Calculations on Mn2Ni3Si(10-11) surface (space group P63/mmc, No. 194) with DFT-r2SCAN yield a work function of 4.16 eV.
With DFT-HSE06, we obtain for ScNiAs (space group P-62m, No. 189) a calculated band gap of 0.00 eV.
With DFT-r2SCAN, we obtain for Cu2PdMoTe4(100) surface (space group P-42m, No. 111) a surface energy of 0.44 J/m².
Calculations on Zr4AgSe2 (space group I4/mmm, No. 139) with DFT-r2SCAN yield a volume of 21.8 Å³ per atom.